Computed values

rutile GeO2 (space group P42/mnm)
functional: rSCAN
electron effective mass m*: 0.25 m0

rhombohedral Li2 Nb1 O6 Ta1 (space group R3), uniaxially strained by +2% along [0001]
functional: LAK
remark: doubtful
electron effective mass m*: 1.37 m0

rhombohedral F1 Li1 N1 P1 (space group R3m)
functional: PBE+D3(BJ)
electron effective mass m*: 0.58 m0

orthorhombic Au1 K1 O2 (space group Cmcm), uniaxially strained by +2% along [001]
functional: PBE+D3
remark: doubtful: the k-points may have missed a band edge, or a crossing of bands
electron effective mass m*: 1.20 m0

trigonal Na2 O3 Se1 (space group P321), (0001)-plane biaxial strain: +0.75%
functional: LDA
electron effective mass m*: 1.15 m0

hexagonal ordered Na0.5Li0.5S (space group P63/mmc), +3% biaxial strain in (0001), no Poisson relaxation
functional: WC
electron effective mass m*: 0.41 m0

monoclinic Mg2 O6 P1 Y1 (space group Cc)
functional: GGA-PBE
electron effective mass m*: 0.45 m0

SnGa4Se7 (space group Pc), +1% uniaxial strain along [001]
functional: r²SCAN
electron effective mass m*: 0.29 m0

orthorhombic B1 Nb1 O4 (space group Cmmm)
functional: rev-vdW-DF2
electron effective mass m*: 0.77 m0

rhombohedral Cu2 O6 W1 Zr1 (space group R-3)
functional: GGA-PBEsol
electron effective mass m*: 0.53 m0

CuI (space group P3m1), +2% biaxial strain in the (0001) plane
functional: PBE+D3(BJ)
electron effective mass m*: 0.21 m0
observed: unstrained CuI (γ, zincblende, F-43m): electron mass 0.3 m_e

beta-NaFeO2-type MgSiN2, (010)-plane biaxial strain: +1%
functional: LDA
electron effective mass m*: 0.37 m0

CuAlW2O8 (space group C2/c)
functional: r²SCAN
electron effective mass m*: 1.57 m0

tetragonal Mg1 O6 Ta2 (space group P-421m)
functional: RPBE
electron effective mass m*: 1.32 m0

rhombohedral Bi1 O3 Sc1 (space group R3c)
functional: PW91
electron effective mass m*: 0.72 m0

orthorhombic Al1 In2 N4 Sc1 (space group Cmmm)
functional: vdW-DF-cx
electron effective mass m*: 0.14 m0

orthorhombic Ba1 O6 Pb1 Ti2 (space group Pmm2), (010)-plane biaxial strain: -0.8%
functional: GGA-PBE
remark: doubtful: it relaxed to a cell whose proportions differ from the given one's by over 8%
electron effective mass m*: 0.83 m0

monoclinic ordered SnS0.25Se1.75 (space group Pm)
functional: rev-vdW-DF2
remark: doubtful: the gap is so narrow that the bands may be inverted
electron effective mass m*: 0.27 m0

zinc-blende AlP (space group F-43m), (111)-plane biaxial strain: -0.8%
functional: GGA-PBEsol
electron effective mass m*: 0.32 m0

orthorhombic Ca2 O6 Sn1 Ti1 (space group Pmm2)
functional: GGA-PBE
remark: doubtful
electron effective mass m*: 0.71 m0

tetragonal Br1 K2 Na2 P1 (space group P4mm)
functional: MS2
electron effective mass m*: 0.20 m0

tetragonal Hf1 O7 Sn1 Sr3 (space group I4mm)
functional: WC
electron effective mass m*: 0.44 m0

tetragonal Nb1 O4 Y1 (space group P-4m2), at p = 8 GPa
functional: GGA-PBE
remark: doubtful
electron effective mass m*: 0.63 m0

trigonal Al1 Ga2 In1 Se4 (space group P3m1), (0001)-plane biaxial strain: +1%
functional: PBE+D4
electron effective mass m*: 0.11 m0